Calculated properties

ordered HgS$_{0.125}$Se$_{0.875}$ (P3m1, #156) by GGA-PBEsol → volume 28 Å³/atom
BaGeS$_2$ (Pm, #6) by GLLB-SC → electron effective mass 0.68 m_e
Al$_4$P$_2$AsSb (Amm2, #38), +0.75% biaxial strain in the (001) plane by GGA-PBEsol → calculated smallest direct gap 0.581 eV
Mo$_2$AlRh intermetallic (Pmm2, #25) by PET-OMat-S (machine-learned potential) (remark: without LO-TO splitting) → highest zone-center phonon 325 cm-1
face-centered cubic Ir, +0.8% biaxial strain in the (111) plane by r2SCAN meta-GGA → resistivity from phonons at 300 K (in the basal plane) 5.002 μΩ cm, resistivity from phonons at 300 K (along c) 5.023 μΩ cm, electron-phonon coupling constant λ 0.446, electrons' mean free path at 300 K 8.069 nm [measured: unstrained Ir (Fm-3m): resistivity = 5.3 μΩ cm (293 K), resistivity = 5.3 μΩ cm (298 K, near room temperature), electron–phonon coupling constant = 0.34 (by McMillan's formula, from Tc and Debye temperature with mu* = 0.13)]
calcium tin oxide (Ca$_6$SnO$_8$) (Fm$\bar{3}$m, #225) by DFT-LDA → elastic constant C44 71.21 GPa, Poisson's ratio (Hill average) 0.235, longitudinal speed of sound in a polycrystal 7.494 km/s, transverse speed of sound in a polycrystal 4.412 km/s, elastic Debye temperature 606.8 K
calcium zirconium phosphide (CaZrP) (P4/nmm, #129) by GGA-PBEsol → elastic constant C33 134.5 GPa, elastic constant C44 47.93 GPa, Drude plasma energy (mean over directions) 3.032 eV, Drude plasma energy (in the basal plane) 3.651 eV, Drude plasma energy (along c) 0.954 eV, resistivity times mean free path, ρλ (mean over directions) 27.45 10⁻¹⁶ Ω m²
GaAl$_6$BN$_8$ (P$\bar{4}$m2, #115), -1% biaxial strain in the (001) plane by PET-OMat-S (machine-learned potential) → mean lattice thermal conductivity at 300 K 58.67 W/(m K), lattice thermal conductivity across the c axis at 300 K 57.85 W/(m K), lattice thermal conductivity along the c axis at 300 K 60.30 W/(m K), mean lattice thermal conductivity at 300 K with a single isotope of each element 60.29 W/(m K)